Calculated properties

Compound, Case, Functional, N↑ − N↓ summed over all Fe atoms [electrons], N↑ − N↓ summed over all Ga atoms [electrons], N↑ − N↓ summed over all O atoms [electrons], N↑ − N↓ summed over all Sn atoms [electrons]
monoclinic Ga2O3, "Fe–Sn defect pair (Fe_{Ga}–Sn_{Ga}), q = +1, S = 5/2, 6-fold and 6-fold coordinated Ga sites with mean O–Ga distances of 2.00 and 2.00 Å, approximate C1 symmetry", HSE06 hybrid DFT, 4.30, 0.03, 0.66, 0.00